compound & case & method & remark & harmonic wavenumber [cm-1] \\
\hline
(2×1) Si(001) with H termination everywhere else & gain peak (mostly the Si-H stretch of SiH2 bonded to C and Ge) in the infrared difference spectrum (after less before, reacting groups only, field normal to the surface, 20 cm-1 line width) of the step SiH3CH3(g) → SiH2CH3* + H* (at the two atoms of one dimer (bare Ge and bare Ge)), 2.4 nm² cell & r2SCAN+rVV10 & the product may have lower forms & 2196 \\
(101)-oriented alpha-cristobalite SiO2 with 4.9 Q3 Si-OH surface sites per nm² & loss peak (mostly the antisymmetric C-H stretch of CH3 bonded to N) in the infrared difference spectrum (after less before, reacting groups only, field normal to the surface, 20 cm-1 line width) of the step O-Hf(C5H5)(NMe2)2* → O-HfH(C5H5)(NMe2)* + MeN=CH2 (earlier: HfCp(NMe2)3 binds at O-H and loses NMe2 as HNMe2), 1.6 nm² cell & r2SCAN+rVV10 & such values missed their lab check in r2SCAN+rVV10; the product may have lower forms & 2992 \\